Simulation summary

With BLYP, we obtain for BaLaZn2In2 [P-3m1, no. 164] a DOS within ~0.4 eV of EF of 0.556 states/eV per atom and an ω_max(Γ) of the simulation cell of 152.7 cm-1.
Calculations on Mg3Pt6CoNi2 [C2/m, no. 12] with PBEsol+SOC yield a DOS within ~0.4 eV of EF of 0.908 states/eV per atom, a maximum spin magnetic moment on a single atom of 1.866 μ_B and a magnitude of the largest atomic orbital magnetic moment of 0.121 μ_B.
Calculations on HgSb2 [P-3m1, no. 164] with PBEsol yield a DOS within ~0.4 eV of EF of 0.351 states/eV per atom.
As measured, TbOs2Si2 (I4/mmm) has an ordered moment of 8.85 μB (for Tb). Calculations on TbOs2Si2 [I4/mmm] with HSE06 yield a DOS within ~0.4 eV of EF of 0.398 states/eV per atom and a maximum spin magnetic moment on a single atom of 6.058 μ_B.
Calculations on MnAl2Pd9 [P-3m1] with LDA yield a DOS within ~0.4 eV of EF of 0.814 states/eV per atom, a spin polarisation in the vicinity of the Fermi level of 8.93 % and a maximum spin magnetic moment on a single atom of 3.702 μ_B.
Calculations on Ca3LaFe4C4 [I4mm, no. 107] with HSE06 yield a DOS within ~0.4 eV of EF of 0.351 states/eV per atom.
Calculations on Ca3LaAl8 [P3m1, no. 156] with HISS yield a DOS within ~0.4 eV of EF of 0.406 states/eV per atom.
Calculations on Sc3RuAg2 [P4/mmm, no. 123] with MS-B86bl yield a DOS within ~0.4 eV of EF of 0.652 states/eV per atom.
Calculations on ZrTi3N2 [Amm2] with rSCAN yield a DOS within ~0.4 eV of EF of 0.495 states/eV per atom.
With rVV10, we obtain for TiMo3S6Te2 [P3m1, no. 156] (using the ZrMo3S6Te2 cell parameters) a DOS within ~0.4 eV of EF of 0.267 states/eV per atom, a spin polarisation in the vicinity of the Fermi level of 7.46 % and a maximum spin magnetic moment on a single atom of 0.106 μ_B.
Calculations on Ba3W2N6 [I4/mmm, no. 139] with r²SCAN yield a DOS within ~0.4 eV of EF of 0.125 states/eV per atom.
With HISS+SOC, we obtain for TaZrVN3 [P3, no. 143] (using the TaNbVN3 cell parameters) a DOS within ~0.4 eV of EF of 0.211 states/eV per atom.
With HISS, we obtain for NbW2B6 [R-3m, no. 166] a DOS within ~0.4 eV of EF of 0.259 states/eV per atom.
Calculations on Mg4Ag5PdSn2 [Cm, no. 8] with PBEsol yield a DOS within ~0.4 eV of EF of 0.240 states/eV per atom, an arithmetic mean of the Voigt and Reuss shear moduli of 24.33 GPa, an E_VRH of 66.42 GPa, an ω_max(Γ) of the simulation cell of 245.4 cm-1, a Poisson's ratio (Hill) of 0.365 and a polycrystalline longitudinal sound velocity of 3.902 km s⁻¹.
Calculations on NiTaO4 [I-4m2, no. 119] with HSE06 (remark: doubtful: a missing or small moment may come from starting with too little spin, or none) yield a DOS within ~0.4 eV of EF of 0.133 states/eV per atom.
With optB88-vdW, we obtain for Ag10InSn [C2/m, no. 12] a DOS within ~0.4 eV of EF of 0.277 states/eV per atom.
Calculations on Ga2BiSbS4 [P2, no. 3] with PBEsol yield a DOS within ~0.4 eV of EF of 0.127 states/eV per atom, an arithmetic mean of the Voigt and Reuss shear moduli of 19.76 GPa, an E_VRH of 54.44 GPa, an ω_max(Γ) of the simulation cell of 345.0 cm-1, a Poisson's ratio (Hill) of 0.377 and a polycrystalline longitudinal sound velocity of 4.192 km s⁻¹.
Calculations on La3YSc4Sb4 [I4mm, no. 107] (shear strain of +3.6% between the [001] and [100] directions) with MVS yield a DOS within ~0.4 eV of EF of 0.880 states/eV per atom.
Calculations on Ca6MgCd3Al2 [I4mm, no. 107] with LAK yield a DOS within ~0.4 eV of EF of 0.540 states/eV per atom.
With PBEsol, we obtain for LuWO4 [P2/c, no. 13] (under 15 GPa pressure) a DOS within ~0.4 eV of EF of 0.453 states/eV per atom.
With HSE06, we obtain for LaHgHfSb3 [P21/m, no. 11] a DOS within ~0.4 eV of EF of 0.293 states/eV per atom.
With AM05, we obtain for Zr3Sc3Ru2Pt4 [I4/mmm, no. 139] a DOS within ~0.4 eV of EF of 0.637 states/eV per atom.
With WC, we obtain for Mn2FeHf3Sb6 [P-31m, no. 162] a DOS within ~0.4 eV of EF of 0.724 states/eV per atom, a spin polarisation in the vicinity of the Fermi level of -17.68 % and a maximum spin magnetic moment on a single atom of 3.590 μ_B.
With HSE06, we obtain for TaGe2 [I4/mcm] a DOS within ~0.4 eV of EF of 0.450 states/eV per atom.